Computed values

Crystal; System; Theory; Remark; Result
Ga2O3 in the amorphous state; "O atom (of a hydroxyl; neighbours Ga at 1.89 Å (which has 4 O), Ga at 1.99 Å (5 O); H at 0.985 Å; 0.98 Å from the defect) at interstitial H (charge +1; as a hydroxyl; nearest metals Ga at 2.4 Å, Ga at 2.5 Å, Ga at 2.8 Å, Ga at 3.3 Å and Ga at 3.3 Å), 1 eV smearing, energy calibration from the experimental ZnO peak position"; LAK with a full core hole on r²SCAN geometries; "not checked against measurements; a learned potential made the glass; includes a lasting rearrangement of the glass"; "peak cross-section of the O K-edge absorption (1st of 2 peaks) 1.53 Mb; peak cross-section of the O K-edge absorption (2nd of 2 peaks) 1.25 Mb"
InGaZnO4 in the amorphous state; "O atom (of a hydroxyl; neighbours Zn at 2.02 Å (which has 5 O), Zn at 2.08 Å (4 O), In at 2.39 Å (6 O); H at 0.979 Å; 0.98 Å from the defect) at interstitial H (charge +1; as a hydroxyl; nearest metals Zn at 2.4 Å, Zn at 2.5 Å, Zn at 2.5 Å, In at 2.7 Å and Ga at 2.9 Å), 1 eV smearing, energy calibration from the experimental ZnO peak position"; LAK with a full core hole on r²SCAN geometries; "not checked against measurements; a learned potential made the glass"; "peak cross-section of the O K-edge absorption (1st of 2 peaks) 1.20 Mb; peak cross-section of the O K-edge absorption (2nd of 2 peaks) 1.30 Mb"
a-In–Ga–Zn–O with cation ratio In:Ga:Zn = 1:2:1; O atom (neighbours Ga at 1.77 Å (which has 4 O), Zn at 2.01 Å (5 O), In at 2.06 Å (6 O)), defect-free, melt-quenched sample 4, broadened by 1 eV, energy scale aligned to the experimental peak of ZnO; r²SCAN with a full core hole; "not checked against measurements; a learned potential made the glass"; "peak cross-section of the O K-edge absorption (1st of 5 peaks) 0.89 Mb; peak cross-section of the O K-edge absorption (2nd of 5 peaks) 0.96 Mb; peak cross-section of the O K-edge absorption (3rd of 5 peaks) 0.75 Mb; peak cross-section of the O K-edge absorption (4th of 5 peaks) 0.51 Mb; peak cross-section of the O K-edge absorption (5th of 5 peaks) 0.37 Mb"
amorphous oxide of In and Ga in the atomic ratio 1:1; "O atom (of a hydroxyl; neighbours In at 2.13 Å (which has 6 O), In at 2.13 Å (5 O); H at 0.982 Å; 0.98 Å from the defect) at interstitial H (charge +1; as a hydroxyl; nearest metals Ga at 2.4 Å, In at 2.7 Å, In at 2.8 Å, Ga at 3.1 Å and Ga at 3.3 Å), 1 eV smearing, energy calibration from the experimental ZnO peak position"; r²SCAN with a full core hole; "not checked against measurements; a learned potential made the glass"; "peak cross-section of the O K-edge absorption (1st of 2 peaks) 0.99 Mb; peak cross-section of the O K-edge absorption (2nd of 2 peaks) 1.18 Mb"
a-In–Ga–Zn–O with cation ratio In:Ga:Zn = 1:1:2; "O atom (neighbours Ga at 1.87 Å (which has 4 O), Zn at 1.96 Å (4 O), Zn at 1.99 Å (4 O), Zn at 2.12 Å (4 O); 3.94 Å from the defect) at an O vacancy (charge +2; the missing O was bonded to 2 In and 2 Zn; nearest metals In at 2.0 Å, Zn at 2.4 Å, In at 2.5 Å, Zn at 3.2 Å and Zn at 3.3 Å), 1 eV smearing, energy calibration from the experimental ZnO peak position"; r²SCAN with a full core hole; "not checked against measurements; a learned potential made the glass; includes a lasting rearrangement of the glass"; "peak cross-section of the O K-edge absorption (1st of 3 peaks) 1.10 Mb; peak cross-section of the O K-edge absorption (2nd of 3 peaks) 1.10 Mb; peak cross-section of the O K-edge absorption (3rd of 3 peaks) 0.36 Mb"
amorphous oxide of In and Zn in the atomic ratio 1:1; "O atom (neighbours Zn at 1.94 Å (which has 4 O), In at 2.09 Å (5 O), In at 2.24 Å (6 O), Zn at 2.27 Å (4 O); 1.68 Å from the defect) at an O vacancy (charge +2; the missing O was bonded to 1 In and 3 Zn; nearest metals Zn at 1.9 Å, In at 2.1 Å, Zn at 2.2 Å, Zn at 3.1 Å and Zn at 3.2 Å), 1 eV smearing, energy calibration from the experimental ZnO peak position"; r²SCAN with half a core hole; "not checked against measurements; a learned potential made the glass"; "peak cross-section of the O K-edge absorption (1st of 3 peaks) 1.09 Mb; peak cross-section of the O K-edge absorption (2nd of 3 peaks) 0.78 Mb; peak cross-section of the O K-edge absorption (3rd of 3 peaks) 0.67 Mb"
a-In–Ga–Zn–O with cation ratio In:Ga:Zn = 2:1:1; "O atom (neighbours Ga at 2.01 Å (which has 5 O), In at 2.03 Å (4 O), In at 2.27 Å (5 O), In at 2.27 Å (5 O); 2.59 Å from the defect) at an O vacancy (charge 0; the missing O was bonded to 4 In; nearest metals In at 1.7 Å, In at 1.9 Å, In at 2.4 Å, In at 2.7 Å and In at 3.6 Å), 1 eV smearing, energy calibration from the experimental ZnO peak position"; r²SCAN with a full core hole; "not checked against measurements; a learned potential made the glass"; "peak cross-section of the O K-edge absorption (1st of 3 peaks) 0.79 Mb; peak cross-section of the O K-edge absorption (2nd of 3 peaks) 0.97 Mb; peak cross-section of the O K-edge absorption (3rd of 3 peaks) 0.73 Mb"
a-In–Ga–Zn–O with cation ratio In:Ga:Zn = 3:1:1; "O atom (neighbours Ga at 1.89 Å (which has 5 O), In at 2.03 Å (4 O), In at 2.17 Å (5 O); 2.61 Å from the defect) at an O vacancy (charge +2; the missing O was bonded to 4 In; nearest metals In at 2.4 Å, Ga at 2.4 Å, In at 2.6 Å, In at 2.7 Å and In at 2.7 Å), 1 eV smearing, energy calibration from the experimental ZnO peak position"; LAK with a full core hole on r²SCAN geometries; "not checked against measurements; a learned potential made the glass; the structure isn't a minimum in HSE06"; "peak cross-section of the O K-edge absorption (1st of 3 peaks) 0.90 Mb; peak cross-section of the O K-edge absorption (2nd of 3 peaks) 0.72 Mb; peak cross-section of the O K-edge absorption (3rd of 3 peaks) 0.42 Mb"